Computed values

[DFT (PBE)] V2O3 (space group R-3m, no. 166), (0001) in-plane biaxial strain of +1.6%, no out-of-plane cell relaxation: DOS near EF (about ±0.2 eV) = 0.448 states/eV per atom
[r2SCAN+rVV10] 1T'-TaTe2 (space group C2/m): DOS near EF (about ±0.2 eV) = 0.339 states/eV per atom
[DFT (PBE)] ThCr2Si2-type Pd2BaAs2, at the lattice parameters of CaPd2As2: DOS near EF (about ±0.2 eV) = 0.402 states/eV per atom, direction-averaged Drude plasma frequency = 4.695 eV, Drude plasma frequency for light polarized in the basal plane = 4.296 eV, unscreened plasma frequency along c = 5.405 eV, direction-averaged ρλ = 14.59 10⁻¹⁶ Ω m², basal-plane resistivity scaling figure of merit (ρ0λ) = 17.20 10⁻¹⁶ Ω m²
[DFT (PBE)] TiHf3C4 (space group Cmmm, no. 65): DOS near EF (about ±0.2 eV) = 0.145 states/eV per atom
[DFT (PBE)] PtPdGeSi (space group Pm): DOS near EF (about ±0.2 eV) = 0.246 states/eV per atom
[WC] InNb2C MAX phase, (11-20) in-plane biaxial strain of +1.5%, no out-of-plane cell relaxation: DOS near EF (about ±0.2 eV) = 0.476 states/eV per atom
[DFT (PBE)] TlCoCr2 (space group Fm-3m, no. 225) (remark: doubtful): DOS near EF (about ±0.2 eV) = 1.298 states/eV per atom
[r2SCAN+rVV10] GePb2C2 (space group R3m, no. 160): DOS near EF (about ±0.2 eV) = 0.384 states/eV per atom
[DFT (LDA)] CdPdSr2O4 (space group P4/mmm, no. 123) (remark: doubtful): DOS near EF (about ±0.2 eV) = 0.238 states/eV per atom
[DFT (PBEsol)] Al2GaCu2 (space group P3m1, no. 156), at 6 gigapascals: DOS near EF (about ±0.2 eV) = 0.269 states/eV per atom
[PW91] ZrTiSe4 (space group I-4m2): DOS near EF (about ±0.2 eV) = 0.193 states/eV per atom
[DFT (PBEsol)] MoW (space group Cmme, no. 67), (001) biaxial strain, ε = -0.8%: DOS near EF (about ±0.2 eV) = 0.547 states/eV per atom, mean in-plane stress (negative in compression) = -4.213 GPa